Formula	Space group	Case	Method	Remark	Result
ZrSiC2	Pmc21	-	PBEsol	-	DOS within ~0.2 eV of EF 0.048 states/eV per atom
InNi4Ga3	R-3m	-	vdW-DF-cx	-	DOS within ~0.2 eV of EF 0.449 states/eV per atom
Nb3Ni4	I4/mmm	biaxially strained by +0.75% in the (110) plane	PBEsol	-	DOS within ~0.2 eV of EF 0.706 states/eV per atom; E_strained − E_unstrained 1.557 meV per atom; mean in-plane stress σ∥ (positive = tensile) 2.781 GPa
ScTa4Fe5	P4/mmm	-	HSE06	-	DOS within ~0.2 eV of EF 0.278 states/eV per atom; electron spin polarization in an energy window around EF 59.25 %; maximum local spin moment 1.988 μ_B
Mg3Y3PtCu2	P-62m	at 8 GPa	MS2	-	DOS within ~0.2 eV of EF 0.961 states/eV per atom
SrCoZnGa2	P4/mmm	-	revTPSS	-	DOS within ~0.2 eV of EF 0.699 states/eV per atom
ScPb	Pnma	-	LDA	-	DOS within ~0.2 eV of EF 0.691 states/eV per atom
Ti4NiRh	P4/mmm	-	r²SCAN-L	doubtful: the average over energy may be far from the value at the Fermi level itself, and can even change the other way	DOS within ~0.2 eV of EF 0.697 states/eV per atom
Ca2CrO4	I4/mmm	shear strain of +4.5% between the [110] and [001] directions	r²SCAN	-	DOS within ~0.2 eV of EF 0.354 states/eV per atom; electron spin polarization in an energy window around EF 100 %; maximum local spin moment 1.942 μ_B; E_strained − E_unstrained 6.709 meV per atom; shearing stress 4.086 GPa
Na2Sc2As2O	I4/mmm	+1.2% uniaxial strain along [001]	optB88-vdW	-	DOS within ~0.2 eV of EF 0.102 states/eV per atom
ScNb4Fe5	P4/mmm	+2.4% uniaxial strain along [100]	vdW-DF2	-	DOS within ~0.2 eV of EF 0.866 states/eV per atom; electron spin polarization in an energy window around EF 59.24 %; maximum local spin moment 1.082 μ_B
Co3Ni4	I4/mmm	-	r²SCAN	-	DOS within ~0.2 eV of EF 0.891 states/eV per atom; electron spin polarization in an energy window around EF -71.68 %; maximum local spin moment 1.912 μ_B
TiCo7	P-6m2	biaxially strained by +1.5% in the (0001) plane	r²SCAN	doubtful	DOS within ~0.2 eV of EF 0.904 states/eV per atom; electron spin polarization in an energy window around EF -71.72 %; maximum local spin moment 1.860 μ_B; E_strained − E_unstrained 5.333 meV per atom; mean in-plane stress σ∥ (positive = tensile) 5.391 GPa
Zr3S2Se2Te2	P3m1	-	rev-vdW-DF2	-	DOS within ~0.2 eV of EF 0.255 states/eV per atom
AgCu2Al5	Cm	-	r²SCAN	-	DOS within ~0.2 eV of EF 0.278 states/eV per atom
SrPd3Li2	P6/mmm	-	r²SCAN	-	DOS within ~0.2 eV of EF 0.258 states/eV per atom